Computed values

According to PBEsol+DMFT, CoTi3S6 (space group R3) (ordering with R3 symmetry, 55% of pairs unlike) has a calculated band gap of 0.0 eV. In the lab, Co0.3333TiS2 (alloy) shows a band gap of 0 eV (a metal, no gap).

At the DFT-PBEsol level, Ru (under +2.25% shear between [1-100] and [0001]) shows a density of states within about 0.2 eV of the Fermi level of 0.794 states/eV per atom, a mean Fermi velocity of 6.573 10⁵ m/s, an energy relative to the unstrained cell of 4.410 meV/atom and a shear stress of 4.691 GPa.

According to vdW-DF-C09, Sn6AuPd3 (space group R-3m) (remark: doubtful: it includes the strain energy of another functional's geometry) has a formation energy of -0.4 eV/atom.

According to DFT-HSE06, C6GeSi5 (space group P3m1) has a density of states within about 0.4 eV of the Fermi level of 0.086 states/eV per atom.

At the GW (G0W0 from PBEsol) level, B1 TaC (ε_biax = -2.4% in the (111) plane) shows a calculated band gap of 0.0 eV.

At the DFT-r2SCAN level, Al3In4PAs6 (space group R3m) shows a lattice constant a of 4.161 Å, a lattice constant c of 71.64 Å, a density of 4.733 g/cm³ and a mean distance to the nearest neighbour of 2.510 Å.

At the DFT-r2SCAN level, TiAlCr2N4 (space group Pmm2) (at 4.5 GPa) shows a volume of 9 Å³/atom.

At the BLYP level, Al3Co3NbTi (space group Pmm2) shows a density of states within about 0.2 eV of the Fermi level of 1.007 states/eV per atom, a spin polarisation near the Fermi level of -21.97 % and a largest spin moment on one atom of 1.029 μB.

According to PBEsol+DMFT, Co4Al3Si (space group P4/mmm) (at 2.5 GPa) has a largest lasting moment of a d shell in the paramagnet of 0.246 μB, a largest instantaneous moment of a d shell of 1.321 μB and a mass enhancement of the quasiparticles of 1.480.

At the mBEEF level, Pd2AuBi4 (space group R-3m) (at 3 GPa) shows a density of states within about 0.2 eV of the Fermi level of 0.367 states/eV per atom.

At the DFT-HSE06 level, Ag3Pt6Rh (space group P3m1) shows a net magnetic moment of 0.3 μB/atom.

At the DFT-HSE06 level, MnAgNaTe2 (space group Cm) (at 1.5 GPa) shows a net magnetic moment of 0.0 μB/atom.